Formula, System, Theory, Remark, Result
monoclinic (P21/c) HfO2 with Ti on 25% of the cation sites, "stress-free, one quasi-random Hf24Ti8O64 cell", r2SCAN+rVV10, -, monoclinic angle 99.3 degrees; volume per cation site 33.04 Å³
"(0001) surface of GaN, three quarters of its topmost gallium atoms capped by OH and the remainder by H2O, after exchanging 1.0 OH per square nanometer for bromine", "reaction OH(surface) + 1/2 Br2(g) → Br(surface) + 1/2 O2(g) + 1/2 H2(g), 1.05 nm² slab cell", rev-vdW-DF2//r2SCAN+rVV10, not checked against measurements; the polar slab has an unscreened field; the starting surface has a lower form, mean reaction energy (from zero up to this coverage) 1.28 eV
reaction HOCl + SiH(SiH3)3 → HCl + Si(OH)(SiH3)3 in aqueous solution, "un-ionized molecules at 1 M in pure water, without explicit solvation", LC-ωPBE-D3(BJ)/SMD//B3LYP-D4, checked against only a few measurements, Gibbs energy of reaction at 25 °C -311.6 kJ/mol
aluminum nitride (AlN), "N_Al, charge +3, spin 1/2, about Cs symmetry, nucleus: N with 4 Al at 1.86 to 1.91 Å, 2.9 Å from the atom with the most spin, mean of 2 alike", PBEsol on HSE06 geometries, -, isotropic ¹⁴N hyperfine coupling a 2.43 MHz; axial ¹⁴N hyperfine coupling b (A∥ = a + 2b) 3.04 MHz; quadrupole coupling eQVzz/h of ¹⁴N -0.14 MHz; net spin on the atom (in its Voronoi cell) 0.056 electrons
Ge–Si bond cleavage in Ge(SiH3)(OH)2-SiH3 (a cluster model of SiGe) by HF2⁻ in aqueous solution, "1 further explicit water, etchant at 1 mol/L, associative path", LC-ωPBE-D3(BJ)/SMD//B3LYP-D4, "this method missed its lab check; with so few waters the separated reactants lie too high, so the etchant seems too reactive", "Gibbs energy of the reactant complex relative to the separated reactants (25 °C) 17.4 kJ/mol; Gibbs energy of the first transition state relative to the separated reactants (Ge-F forms, 25 °C) 56.9 kJ/mol; Gibbs energy of the first intermediate relative to the separated reactants (adduct, 25 °C) 43.0 kJ/mol; Gibbs energy of the second intermediate relative to the separated reactants (with the bond broken and a new group on the center, 25 °C) 137.3 kJ/mol; Gibbs energy of the third transition state relative to the separated reactants (3 H transfers, 25 °C) 141.9 kJ/mol; Gibbs energy of the product complex relative to the separated reactants (25 °C) -20.5 kJ/mol"
SiMe3(NHSiMe3) adsorbed on bare C54-TiSi2(001), molecularly adsorbed at 0.64 per nm², r2SCAN+rVV10, "not checked against measurements; the thin slab distorts; the surface is metastable, as it has a lower form; a bond of the surface opens", adsorption energy (negative if bound) -1.19 eV
amorphous InGaZnO_x (In/Ga/Zn molar ratio 1/3/2), "Ga atom (bonded to 4 O; 3.67 Å from the defect) at an O vacancy (charge 0; the missing O was bonded to 2 Ga and 1 Zn; nearest metals Ga at 1.6 Å, Ga at 1.7 Å, Zn at 1.8 Å, Ga at 3.7 Å and Zn at 3.9 Å)", r2SCAN, such values missed their lab check; a learned potential made the glass, quadrupole coupling C_Q of ⁷¹Ga -18.6 MHz; field-gradient asymmetry η 0.56
Rh(211) with adsorbed cyclo-CCH2CH2CHCHCH2CHCH, -, r2SCAN+rVV10//rev-vdW-DF2, the same calculation in rev-vdW-DF2 missed its lab check; the slab's lower magnetic state isn't used, formation energy (against CH4(g) and H2(g)) 6.58 eV